Calculated properties

Q: What does transition-state theory on optB88-vdW//r²SCAN+rVV10 (no better than guessing on published processes) give for the initial uptake of bis(ethylcyclopentadienyl)ruthenium after the inhibitor benzotriazole (100 Pa; a full layer wherever it stays) on bare Cu(111) against SiOCH (modelled by methylated amorphous SiO₂ with 2.8 Si-CH₃ and 1.4 OH per nm²) (precursor supplied at 10 Pa) (remark: r2SCAN+rVV10 missed its lab check on sticking probabilities; first steps on ideal surfaces, not a film's selectivity; one patch of a glass that a learned potential made; the slab may have a lower form; this approach missed its lab check on selectivity; uptake on Cu(111) is rough; uptake on SiOCH may be too high)?
A: The log10 of the Cu(111)/SiOCH uptake rate ratio at 250 °C is -21.3 and the log10 of the Cu(111)/SiOCH uptake rate ratio at 350 °C is -18.6.